PBE predicts that rhombohedral GaBP2 in R3m has a volume of 16.1 Å³ per atom.

PBE+D3(BJ) gives trigonal ordered PtSe1.5Te0.5 in P3m1 a density of states within about 0.2 eV of the Fermi level of 0.523 states/eV per atom.

PBE gives PdPBr in P212121 (-1% biaxial strain in the (100) plane) a lattice constant a of 5.809 Å, a lattice constant b of 6.661 Å, a lattice constant c of 6.681 Å, a density of 5.582 g/cm³, a mean distance to the nearest neighbour of 2.329 Å and a shortest distance from Pd to its first shell of neighbours of 2.320 Å.

PBE gives tetragonal LaTiO2Te in P4/mmm a volume of 18.9 Å³ per atom.

PET-OMAD-S (machine-learned potential) predicts that TaVN2 in Imm2 has a bulk modulus of 314 GPa.

rigid-ion Morse (force field) predicts that orthorhombic titanium orthosilicate in Cmmm ((001)-plane biaxial strain: -0.75%) has a volume of 9.3 Å³ per atom.

PBEsol gives monoclinic Al2Ga2P3As in Pm ([100] axis strained uniaxially by -0.8%) a volume of 20.8 Å³ per atom.

r2SCAN predicts that antifluorite dimagnesium germanide in Fm-3m has a volume of 21.5 Å³ per atom.

PBE predicts that L12 AuCu3 (remark: doubtful) has a density of states at the Fermi level of 0.328 states/eV per atom and a mean Fermi velocity of 8.317 10⁵ m/s.

rev-vdW-DF2 predicts that InGaAsCl in P3m1 has an energy of formation of -0.25 eV per atom.

PBE gives spinel ZnNi2O4 (opposite spins on successive (001) layers) a volume of 10.1 Å³ per atom.

PET-OMAD-S (machine-learned potential) predicts that tetragonal ordered Si0.5Ge0.5 in I-4m2 has a volume of 16.6 Å³ per atom.